Calculated properties

formula & case & method & remark & result \\
\hline
cyclo-C(CH$_2$CH$_3$)(O)CHCHCHCHCH adsorbed on Ru(0001) & - & rev-vdW-DF2 & - & shortest bond from adsorbate O to surface Ru 1.96 Å; shortest bond from adsorbate C to surface Ru 2.16 Å; longest C-C bond length within the adsorbate 1.55 Å; C-O bond length within the adsorbate 1.43 Å \\
SiMe3(OMe) adsorbed on bare RuAl(110) & adsorbed without dissociation, 1.00/nm² & r2SCAN+rVV10 & at best metastable, as a reacted form is lower in r2SCAN+rVV10 & shortest bond from adsorbate O to surface Ru 2.34 Å; largest change in Si-O bond length on adsorption 0.042 Å; largest change in C-H bond length on adsorption 0.025 Å; largest change in C-O bond length on adsorption 0.022 Å \\
CF$_3$COOH on the bare RuO$_2$(110) surface & adsorbed without dissociation, 0.85/nm² & vdW-DF2 & at best metastable, as a reacted form is lower in r2SCAN+rVV10 & shortest bond from adsorbate O to surface Ru 2.21 Å \\